Calculated properties

[DFT-r2SCAN] Cu3Au-type Ni₃Pt: net spin moment = 0.71 μB/atom; vs measured: saturation moment per atom 0.38 μB (Cu3Au type (L1_2), ordered, annealed, ordered; extrapolated to 0 K)
[DFT-HSE06] monoclinic Ni₆CoFe₃ (space group P2₁/m): net spin moment = 1.57 μB/atom
[DFT-HSE06] CrCaO₃, (001)-oriented film, ≈8 Å thick, O → S substitution at the outermost O sites: net spin moment = 0.53 μB/atom
[DFT-PBEsol] Ni₅Pt₆Mo, (001)-oriented film, film thickness ca. 11 Å, Miller indices {110} in the underlying tetragonal lattice, Co substitution at the outermost Ni positions: net spin moment = 0.43 μB/atom
[DFT (LDA)] FeCoNi3 (space group Cmcm), (001) surface, 13.9 Å film: net spin moment = 1.26 μB/atom
[DFT-PBEsol] trigonal Co₃Fe (space group P3̄m1): net spin moment = 1.06 μB/atom
[TM] monoclinic FeCr₄ (space group C2/m): net spin moment = 0.38 μB/atom
[DFT-PBEsol] cubic RhCoMo₆ (space group Pm3̄): net spin moment = 0.19 μB/atom
[HISS] tetragonal Al₅Co₄Mn (space group P4/mmm): net spin moment = 0.42 μB/atom
[DFT-r2SCAN] rhombohedral Co₉Nb₂Ta (space group R3̄m), (0001)-oriented surface, 18.5 Å thin film: net spin moment = 0.50 μB/atom
[DFT-r2SCAN] orthorhombic BiRuO₄ (space group Cmcm): net spin moment = 0.18 μB/atom
[AM05] rocksalt CoO: net spin moment = 1.43 μB/atom
[r2SCAN+rVV10] tetragonal Ni₅Cr (space group P4/mmm), (110)-oriented surface, 8.6 Å thin film (remark: doubtful: the cells may be in different spin or electronic states, so their differences needn't come from the stated change): net spin moment = 1.04 μB/atom
[TASK] trigonal PtMnBaO₆ (space group P312), (112̄0)-oriented surface, 5.1 Å thin film: net spin moment = 0.11 μB/atom
[DFT-PBEsol] tetragonal CoIr₂ (space group I4/mmm), (110)-oriented surface, 9.4 Å thin film: net spin moment = 0.35 μB/atom
[DFT-r2SCAN] Co2Ag2Cu, (001) film, about 11 Å thick (on the ordered crystal's own axes), with Ru for the outermost Ag: net spin moment = 1.06 μB/atom